DFT results

Q: What does r²SCAN give for the (100) facet of UNCl [P4/nmm, #129] (3.8-Å-thick slab)?
A: The magnetic moment is 0.67 μB per atom.

Task: estimate the r²SCAN result for the (010) facet of intermetallic Co2PtNi3 [Amm2, #38] (6.4-Å-thick slab).
Answer: magnetic moment 1.13 μB per atom